gaseous RuOBr2⁻, doublet, anion of: dibromooxoruthenium | B2GP-PLYP-D3(BJ)//ωB97X-D3(BJ) | electronic spin-state splitting E_quartet − E_doublet 0.27 eV
gaseous CoCp(CO)(NH3)⁺, doublet, cation of: ammine(carbonyl)(cyclopentadienyl)cobalt | ωB97M-V//ωB97X-D3(BJ) | electronic spin-state splitting E_quartet − E_doublet 0.47 eV
gaseous RhOCl2, name: dichlorooxorhodium | r2SCAN-D4//ωB97X-D3(BJ) | electronic spin-state splitting E_quartet − E_doublet 0.46 eV
gaseous Mo(O)HCl⁻, doublet, anion of: chlorohydridooxomolybdenum | r2SCAN-D4//ωB97X-D3(BJ) | electronic spin-state splitting E_quartet − E_doublet 0.02 eV
gaseous MoCpH(CO)⁺, doublet, cation of: carbonyl(cyclopentadienyl)hydridomolybdenum | r2SCAN-D4//ωB97X-D3(BJ) | electronic spin-state splitting E_quartet − E_doublet 0.24 eV
gaseous Ti(NEt2)2⁻, doublet, anion of: bis(diethylamido)titanium | r2SCAN-D4//ωB97X-D3(BJ) | electronic spin-state splitting E_quartet − E_doublet 0.12 eV
gaseous WHF3⁻, doublet, anion of: trifluorohydridotungsten | r2SCAN-D4//ωB97X-D3(BJ) (remark: a ground state's spin is unsure) | electronic spin-state splitting E_quartet − E_doublet 0.06 eV
gaseous TaCl2(NH2)⁻, doublet, anion of: amidodichlorotantalum | ωB97M-V//ωB97X-D3(BJ) (remark: a ground state's spin is unsure) | electronic spin-state splitting E_quartet − E_doublet 0.12 eV
gaseous OsO2⁺, doublet, cation of: osmium dioxide | ωB97M-V//ωB97X-D3(BJ) (remark: spin-contaminated) | electronic spin-state splitting E_quartet − E_doublet 0.21 eV
gaseous IrOI⁺, doublet, cation of: iodooxoiridium | B2GP-PLYP-D3(BJ)//ωB97X-D3(BJ) (remark: a ground state's spin is unsure) | electronic spin-state splitting E_quartet − E_doublet 0.05 eV
gaseous IrOCl3⁻, doublet, anion of: trichlorooxoiridium | B2GP-PLYP-D3(BJ)//ωB97X-D3(BJ) (remark: a ground state's spin is unsure; spin-contaminated) | electronic spin-state splitting E_quartet − E_doublet 0.32 eV
gaseous RhH⁻, doublet, anion of: rhodium monohydride | B2GP-PLYP-D3(BJ)//ωB97X-D3(BJ) (remark: spin-contaminated) | electronic spin-state splitting E_quartet − E_doublet 0.47 eV
gaseous RuO2F2⁻, doublet, anion of: difluorodioxoruthenium | ωB97M-V//ωB97X-D3(BJ) | electronic spin-state splitting E_quartet − E_doublet 0.39 eV
gaseous TaOCl⁻, doublet, anion of: chlorooxotantalum | B2GP-PLYP-D3(BJ)//ωB97X-D3(BJ) | electronic spin-state splitting E_quartet − E_doublet 0.42 eV
gaseous ReOCl⁻, doublet, anion of: chlorooxorhenium | ωB97M-V//ωB97X-D3(BJ) | electronic spin-state splitting E_quartet − E_doublet 0.25 eV
gaseous FeCpH(CO)2⁺, doublet, cation of: dicarbonyl(cyclopentadienyl)hydridoiron | B2GP-PLYP-D3(BJ)//ωB97X-D3(BJ) | electronic spin-state splitting E_quartet − E_doublet 0.60 eV
gaseous MoCp2Br2⁻, doublet, in loosely held pieces, anion of: dibromobis(cyclopentadienyl)molybdenum | B2GP-PLYP-D3(BJ)//ωB97X-D3(BJ) | electronic spin-state splitting E_quartet − E_doublet 0.69 eV
gaseous Co(NO)⁺, doublet, cation of: nitrosylcobalt | B2GP-PLYP-D3(BJ)//ωB97X-D3(BJ) | electronic spin-state splitting E_quartet − E_doublet 0.17 eV
gaseous MoO(NMe2)2⁻, doublet, anion of: bis(dimethylamido)oxomolybdenum | r2SCAN-D4//ωB97X-D3(BJ) | electronic spin-state splitting E_quartet − E_doublet 0.16 eV
gaseous Mo(C4H6)(CO)⁻, doublet, anion of: (butadiene)(carbonyl)molybdenum | r2SCAN-D4//ωB97X-D3(BJ) (remark: a ground state's spin is unsure) | electronic spin-state splitting E_quartet − E_doublet 0.14 eV
gaseous ZrCl2⁻, doublet, anion of: zirconium dichloride | r2SCAN-D4//ωB97X-D3(BJ) | electronic spin-state splitting E_quartet − E_doublet 0.04 eV
gaseous Sb(SiMe3)⁺, doublet, rearranged, cation of: (trimethylsilyl)antimony | r2SCAN-D4//ωB97X-D3(BJ) | electronic spin-state splitting E_quartet − E_doublet 0.25 eV
gaseous RuCp, name: (cyclopentadienyl)ruthenium | PBE0-D3(BJ)//ωB97X-D3(BJ) | electronic spin-state splitting E_quartet − E_doublet 0.26 eV
gaseous MoOCl(NEtMe)⁻, doublet, anion of: chloro(ethylmethylamido)oxomolybdenum | r2SCAN-D4//ωB97X-D3(BJ) | electronic spin-state splitting E_quartet − E_doublet 0.10 eV
gaseous RuH2F2⁻, doublet, anion of: difluorodihydridoruthenium | r2SCAN-D4//ωB97X-D3(BJ) | electronic spin-state splitting E_quartet − E_doublet 0.15 eV
gaseous TaMe2, name: dimethyltantalum | r2SCAN-D4//ωB97X-D3(BJ) | electronic spin-state splitting E_quartet − E_doublet 0.11 eV
gaseous RhI⁻, doublet, anion of: rhodium monoiodide | r2SCAN-D4//ωB97X-D3(BJ) | electronic spin-state splitting E_quartet − E_doublet 0.11 eV
gaseous Fe(CO)2⁻, doublet, anion of: dicarbonyliron | r2SCAN-D4//ωB97X-D3(BJ) (remark: the quartet is spin-contaminated, so the true gap may differ much; a ground state's spin is unsure) | electronic spin-state splitting E_quartet − E_doublet -0.31 eV
gaseous Ru(CO)(CNMe)⁺, doublet, cation of: carbonyl(methyl isocyanide)ruthenium | r2SCAN-D4//ωB97X-D3(BJ) | electronic spin-state splitting E_quartet − E_doublet 0.40 eV
gaseous MoCp(CO)2, name: dicarbonyl(cyclopentadienyl)molybdenum | B2GP-PLYP-D3(BJ)//ωB97X-D3(BJ) | electronic spin-state splitting E_quartet − E_doublet 0.33 eV
gaseous OsH4⁺, doublet, cation of: osmium tetrahydride | ωB97M-V//ωB97X-D3(BJ) | electronic spin-state splitting E_quartet − E_doublet 0.22 eV
gaseous Mo(C6H6)⁻, doublet, anion of: (benzene)molybdenum | B2GP-PLYP-D3(BJ)//ωB97X-D3(BJ) | electronic spin-state splitting E_quartet − E_doublet 0.49 eV